Simulation summary

compound, space group, method, calculated width of the largest electronic gap close to E_F [eV], calculated gap between the highest occupied and lowest unoccupied levels [eV]
Sc6WO12, "R-3, No. 148", r2SCAN, 3.577, 3.577